trigonal GeSb4Te7, Pd_Sb center (site 2 of 2), 1 out of 16 | PBEsol (remark: doubtful: it includes the strain energy of another functional's geometry) | substitution energy 0.46 eV
orthorhombic AlZr2 in Cmcm | AM05 | density of states within about 0.4 eV of the Fermi level 0.964 states/eV per atom
orthorhombic ZnBeTe2 in Pmc21 | mBEEF | volume 25.5 Å³/atom
tetragonal Cu2PtMn in P4/mmm | r2SCAN | lattice constant a 3.762 Å | lattice constant c 3.749 Å
cubic IrPbNaH6 in F-43m, (110) face, thickness t = 7.8 Å | optB88-vdW (remark: doubtful: it includes the strain energy of another functional's geometry) | surface energy 0.40 J/m2
cubic In2La6CO in Fm-3m, Si_C center, 1 out of 4 | PBEsol | density of states within about 0.4 eV of the Fermi level 0.626 states/eV per atom
rhombohedral Sn2HfSe6 in R-3, free-standing 2D crystal, thickness of 2 layers | HSE06+D3 | cleavage energy 0.22 J/m2
monoclinic CuAg2Co2 in C2/m, (001) face, thickness t = 16.6 Å | HSE12s | theoretical band gap 0.00 eV